Calculated properties

Mo(110) (clean surface), surface Mo atom (bonded to 10 Mo, and to N of the adsorbate; 0.1 Å above the adsorbate-free surface's top heavy atom) beside intact adsorbed HNEtMe, at a coverage of 0.89/nm² by RPBE ΔSCF on r2SCAN+rVV10 geometries (remark: its lab check passed, but had no case like this) -> EB(Mo 3d5/2) (EF = 0, calibrated to one experimental line) 227.80 eV, Mo 3d5/2 chemical shift referenced to the substrate's own Mo 3d5/2 line -0.09 eV